Calculated properties

HfZrN (Cmmm)
functional: GGA-PBE
density of states within about 0.2 eV of the Fermi energy: 0.462 states/eV per atom

Ge1 Ni2 Si1 (P2$_1$/m, No. 11)
functional: SCAN
density of states within about 0.2 eV of the Fermi energy: 0.248 states/eV per atom

Co1 Ni2 Pt1 (P2/m, No. 10)
functional: LDA (VWN)
density of states within about 0.2 eV of the Fermi energy: 1.442 states/eV per atom
mean Fermi speed: 2.438 10⁵ m/s
spin polarisation in the vicinity of the Fermi level: -70.62 %
max. atomic spin moment m$_s$: 1.752 μB

tantalum (Im-3m, No. 229)
functional: r²SCAN
density of states within about 0.2 eV of the Fermi energy: 1.255 states/eV per atom
mean Fermi speed: 6.178 10⁵ m/s
polarization-averaged intraband plasma energy: 8.848 eV
(ρλ)_avg over directions: 4.333 10⁻¹⁶ Ω m²
measured: plasma energy = 6.2 eV

AlCu (P4/mmm)
functional: WC
density of states within about 0.2 eV of the Fermi energy: 0.330 states/eV per atom

Li2 O1 Se1 (P6$_3$mc, No. 186), with the lattice vectors of Li$_2$SO
functional: r²SCAN
density of states within about 0.2 eV of the Fermi energy: 0.151 states/eV per atom

Co1 Mn1 Ni1 Pd1 (Pmmm, No. 47)
functional: LDA
density of states within about 0.2 eV of the Fermi energy: 1.402 states/eV per atom
mean Fermi speed: 2.222 10⁵ m/s
spin polarisation in the vicinity of the Fermi level: -15.47 %
max. atomic spin moment m$_s$: 3.122 μB

Ge1 Si1 Ti1 (Fdd2, No. 43)
functional: PW91
density of states within about 0.2 eV of the Fermi energy: 0.364 states/eV per atom